Calculated properties

Formula & Space group & System & Method & Phononic part of the thermal conductivity for heat flow along the crystallographic a axis [W m-1 K-1] & κ$_{lat}$ (b axis) [W m-1 K-1] & LTC along the c-axis [W m-1 K-1] \\
\hline
InSbO$_{4}$ & P2$_{1}$/c, monoclinic & at 300 K & r2SCAN & 20 & 19 & 22 \\